First-principles data

OsCs2O2F4 (010) [C2/m, no. 12], 12.6 Å thick film; HSEsol+SOC; electron affinity χ: 3.5 eV
Ra2AsI (11-20) [R-3m, no. 166], 9.8 Å thick film; DFT-r2SCAN; electron affinity χ: 1.8 eV
TlLiSe2 (110) [I-42d, no. 122], 6.3 Å thick film; sX-LDA; electron affinity χ: 4.5 eV
CdAs2 [P41212], (001) surface, 15.5 Å film; DFT-PBEsol; electron affinity χ: 3.5 eV
NbScO4 (110) [C2/c, no. 15], 9.0 Å thick film; DFT (LDA); electron affinity χ: 3.3 eV
Ge2SSe, sheet; DFT (LDA); electron affinity χ: 3.6 eV
BiNO4 [Aem2, no. 39], nanosheet, 1 monolayer; HISS+SOC; electron affinity χ: 5.6 eV
Sn4CdSe5 (100) [I4/m, no. 87], 9.3 Å thick film; DFT-PBEsol; electron affinity χ: 3.9 eV
Zn2BeSeTe2 (11-20) [P3m1, no. 156], 4.1 Å thick film; DFT-PBEsol; electron affinity χ: 2.9 eV
PtSe2 [R-3m, no. 166], nanosheet, 5-layer-thick film; v2-sregTM; electron affinity χ: 4.8 eV
LaBiO3 [Pnma], (100) surface, 9.7 Å film; DFT-HSE06; electron affinity χ: 2.6 eV
ordered GeS0.5Te0.5 (010) [P21/m, no. 11], 10.0 Å thick film; DFT-r2SCAN; electron affinity χ: 4.0 eV